{"compound": "Sn3PtS7Se", "space_group": "R3m, no. 160", "method": "DFT-PBE", "remark": "doubtful", "electron band mass [mₑ]": 0.52}
{"compound": "GeSiO4", "space_group": "P63", "system": "at 3 GPa", "method": "DFT-PBEsol", "electron band mass [mₑ]": 1.02}
{"compound": "BeHg2Mg2Te5", "space_group": "R3m, no. 160", "method": "PBEsol+D3(BJ)", "electron band mass [mₑ]": 0.09}
{"compound": "MoS2", "system": "sheet", "method": "DFT-PBE", "electron band mass [mₑ]": 0.46}
{"compound": "SbScS2Te", "space_group": "Imm2, no. 44", "method": "DFT-PBEsol", "electron band mass [mₑ]": 0.64}
{"compound": "AgSbOS", "space_group": "P3m1, no. 156", "method": "DFT (r2SCAN)", "electron band mass [mₑ]": 0.93}
{"compound": "LuBi2FeO6", "space_group": "R3", "method": "DFT-PBE", "remark": "doubtful", "electron band mass [mₑ]": 4.00}
{"compound": "InGa2B2N5", "space_group": "I-4m2", "method": "PBE+D3(BJ)", "electron band mass [mₑ]": 0.26}
{"compound": "zincblende indium phosphide", "system": "-1% strain applied along the [111] axis", "method": "PBE+D3(BJ)", "electron band mass [mₑ]": 0.05, "measured": "unstrained InP (F-43m): electron mass 0.078 m_e (298 K)"}
{"compound": "HfZrSeS3O2", "system": "sheet, -2% biaxial strain in its plane", "method": "GLLB-SC", "electron band mass [mₑ]": 0.86}
{"compound": "ordered Sn0.25Ge0.5Si0.25O2", "space_group": "Immm, no. 71", "method": "PBE+D3", "electron band mass [mₑ]": 0.26}
{"compound": "H", "space_group": "Cmmm", "method": "rSCAN", "electron band mass [mₑ]": 0.78}
{"compound": "zinc metastannate", "space_group": "R32, no. 155", "method": "PBEsol+D3", "electron band mass [mₑ]": 0.18}
{"compound": "Li2BiNbO6", "space_group": "R-3, no. 148", "method": "PBE+U", "electron band mass [mₑ]": 0.77}
{"compound": "h-boron nitride", "method": "WC", "electron band mass [mₑ]": 0.52}
{"compound": "LiBeAs", "space_group": "P63/mmc", "method": "PBEsol+D3", "electron band mass [mₑ]": 0.32}